Simulation summary

DFT (r2SCAN) gives Rb2SnTeO6 in R3 a volumetric mass density of 5.10 g/cm3, a formation energy ΔE_cp relative to the most competing phases of -13 meV/atom and an E_coh of 4.04 eV atom⁻¹.

VASP (PBEsol) predicts that GaAs with 10^17.9 magnesium dopant atoms per cubic centimetre, synthesized at 600 °C with the anion share set to 0.5 has a common logarithm of the number of holes per cubic centimeter of 17.85 and a dopant supersaturation of -0.290 eV.

DFT-PBE predicts that CaScRh2 in Fm-3m has an atomic volume of 18.2 Å³ per atom.

VASP (PBE+U) predicts that Al8Ga28N36:Mg has a defect energy level relative to the valence band maximum of 0.3681 eV, a log10(c_p) of -4.72 cm³/s, a temperature position of the DLTS peak of 150 K and an emission energy of 2.90 eV.